Computed values

r2SCAN+rVV10 run on Zr-doped layered hexagonal Al0.75Sc0.25N with charge-compensating cation vacancies (Zr on 6.25%, vacancies on 2.08% of cation sites), layers held flat, Al32Sc12Zr3N48 SQS supercell, one configuration, coherent with wurtzite (0001) at -1% biaxial strain (remark: the same calculation in HSE06 missed its lab check) finished: theoretical bandgap (counting any defect levels) = 1.9 eV
DFT (r2SCAN) run on amorphous indium gallium zinc oxide with an atomic ratio of In:Ga:Zn = 3:1:1, O atom (bonded to 4 In; to 3 In without the defect; 2.93 Å from the defect) at an O vacancy (charge +2; the missing O was bonded to 2 In and 2 Zn; nearest metals In at 2.0 Å, In at 2.2 Å, Zn at 2.6 Å, Zn at 2.9 Å and Zn at 3.1 Å) (remark: not checked against measurements; a learned potential made the glass; includes a lasting rearrangement of the glass; without the cell's charged background, about 0.2 eV higher per unit of positive charge; with the core hole its sign may differ) finished: O 1s BE shift (initial state only) vs. mean O BE of the defect-free film = 0.56 eV, initial-state O 1s core-level binding energy shift relative to the same atom in the defect-free structure = 0.25 eV
PBEsol ΔSCF on r2SCAN+rVV10 geometries run on bare NiSi(010), in the setting Pnma, whose b is the shortest axis, Si atom (in C3H9Si; bonded to 3 C, and to Si of the surface) of reacted SiMe3(NHSiMe3) (split into C3H9Si (on Si) and C3H10NSi (on Si)), coverage 0.44 per nm² (remark: not checked against measurements; the thin slab distorts; the surface is metastable, as it has a lower form; other products may be lower) finished: core-level Si 2p3/2 binding-energy shift (relative to Si bonded to N and 3 C in gaseous SiMe3(NHSiMe3), after adding the adsorbate-free surface's work function) = -1.51 eV
harmonic transition-state theory on optB88-vdW//rev-vdW-DF2 run on the reaction NiCl2* → NiCl* + Cl* on Al/Ni-terminated NiAl(110) precovered with 7.5 CH3 per nm², 0.94 nm² cell (remark: the same calculation in rev-vdW-DF2 missed its lab check on clean surfaces' barriers; the layer rearranges into a lower form than its reference; an adsorbed state may be short-lived; the layer has a lower arrangement that the search missed; the saddle has no imaginary mode on a rigid slab; the layer rearranges into a higher form than its reference, and a lower one may exist; the barrier may be too low, as DFT didn't follow the whole path) finished: log10 kb (s⁻¹ per site, unit coverages) at 300 °C = -0.8
HSE06 (relaxed in HSE06) run on O_i in a-In-Ga-Zn-O (In:Ga:Zn = 1:2:1), at a site where it rests at charge 0 as a peroxide ion, with O bonded to In at 2.11 Å, In at 2.21 Å, and O bonded to Zn at 2.03 Å, Zn at 2.21 Å, In at 2.25 Å (remark: a learned potential made the glass; not checked against measurements, and a related check on crystals missed; the RPA puts such levels lower in energy; one site in one model) finished: Ec − ε(0/-2) = 0.80 eV
r2SCAN+rVV10 run on Ag(100) + 18.1 O/nm² (adsorbed on the bare surface), surface area of 1.33 nm² per cell (remark: a rebuilt layer, which a real surface needn't reach; the slab may be too thin; this method missed its lab check on level shifts) finished: electronic work function = 5.62 eV, work function shift with respect to the unmodified surface = 1.35 eV
HISS run on Si-I, Pt–F complex (Pt_Si–F_i), total spin moment of 1 μB in the 0 charge state and 0 μB in the -1 charge state, with a metastable structure in the -1 charge state (remark: such barriers missed their lab check, and real ones can be far lower) finished: classical e⁻ capture barrier (CCD curve crossing, q_initial = 0) = 0.02 eV, ΔEb for e⁻ capture (Marcus), initial charge state 0 = 0.02 eV, ΔEb for h⁺ capture (Marcus), initial charge state -1 = 1.78 eV
rev-vdW-DF2 run on HCN dissociation to CN + H on Ir(111) with 6.8 preadsorbed CN per nm², in-plane cell area 1.03 nm² (remark: not checked against measurements; the layer rearranges into a higher form than its reference, and a lower one may exist; the search may have missed a lower arrangement of the layer) finished: reaction energy relative to isolated adsorbed species, without coadsorbate interactions = 1.29 eV
DD-r2SCAN run on rhombohedral AlLaO3 (R-3c, No. 167), Ti substitutional on Al (TiAl), μ_tot(q = +1) = 0 μB, μ_tot(q = 0) = 1 μB (remark: such barriers missed their lab check, and real ones can be far lower) finished: ΔEb for e⁻ capture (Marcus), initial charge state +1 = 0.14 eV
r2SCAN with HSE06 band edges run on trigonal YOF, S substitutional on F (SF) (remark: an unsure finite-size correction; the host's gap may be too narrow; this method missed its lab check) finished: ε(+5/+3) − Ev = 1.90 eV, Ec − ε(+5/+3) = 4.74 eV, ε(+3/+1) − Ev = 1.91 eV, Ec − ε(+3/+1) = 4.73 eV
hybrid DFT (HSE06) run on monoclinic HfO2, Zr–Cu complex (Zr_Hf–Cu_i), charge 0, spin 1/2, about C1 symmetry, nucleus: Zr with 7 O at 2.10 to 2.32 Å and 1 Cu at 2.55 Å, part of the defect and with the most spin (remark: hardly checked against measurements for such a metal; this charge is never the stable one; the orbital term is left out, and may be large; the isotropic part lacks core polarization) finished: ⁹¹Zr dipolar hyperfine term T (A∥ = a_iso + 2T) = -13.4 MHz
HSE06-D3(BJ)//r2SCAN+rVV10 with a CCSD(T) cluster correction run on Si0.5Ge0.5(100), each dimer Si-OH/Ge-H, with the orientation alternating between the two sides of the row, reaction O-H* + TiCl4 → O-TiCl3* + HCl (first ligand exchange), A = 1.22 nm² per surface cell (remark: not checked against measurements; one random arrangement of the alloy) finished: precursor-state adsorption energy before reaction (negative = bound) = -1.01 eV, ΔE_rxn from the separated reactants to the separated products = -0.68 eV, reaction energy to the adsorbed product state, referenced to the separated reactants, before desorption = -0.88 eV, desorption energy of the gaseous product = 0.20 eV